First-principles data

Calculations on 1H-CaAlSi in P6̄m2 with DFT (r2SCAN) yield a mass density of 2.36 g/cm^3, a signed distance to the hull of all other phases (positive above) of -3 meV/atom, a cohesive energy per atom of 3.89 eV atom⁻¹ and a D(E_F) of 0.32 per eV per atom.

With DFT-PBEsol, we obtain for SrLaNiCuGe₂N₂ in Pmm2 a mass density of 6.76 g/cm^3 and a D(E_F) of 0.38 per eV per atom.

With DFT (r2SCAN), we obtain for Sc₅As₂S in Pnma a mass density of 4.46 g/cm^3, a signed distance to the hull of all other phases (positive above) of 8 meV/atom, a cohesive energy per atom of 4.96 eV atom⁻¹ and a D(E_F) of 0.62 per eV per atom.

Calculations on KSc₂Zr₂C₃Cl₂ in R3̄m with r2SCAN+rVV10 yield a mass density of 4.31 g/cm^3, a signed distance to the hull of all other phases (positive above) of 55 meV/atom, a cohesive energy per atom of 6.10 eV atom⁻¹ and a D(E_F) of 0.15 per eV per atom.

With r2SCAN+rVV10, we obtain for KCuIn₂Se₄ in I4̄2m a mass density of 4.64 g/cm^3, a signed distance to the hull of all other phases (positive above) of 159 meV/atom and a cohesive energy per atom of 3.30 eV atom⁻¹.

With r2SCAN+rVV10, we obtain for Cs2AgNbTe4 in Fddd a mass density of 5.03 g/cm^3, a signed distance to the hull of all other phases (positive above) of -16 meV/atom and a cohesive energy per atom of 3.49 eV atom⁻¹.

Calculations on AgAl2O4 in P21/m with DFT-PBEsol yield a mass density of 4.98 g/cm^3.

Calculations on FeCoPd in P4mm with DFT (r2SCAN) yield a mass density of 9.62 g/cm^3, a signed distance to the hull of all other phases (positive above) of 40 meV/atom, a cohesive energy per atom of 4.63 eV atom⁻¹ and a D(E_F) of 0.47 per eV per atom.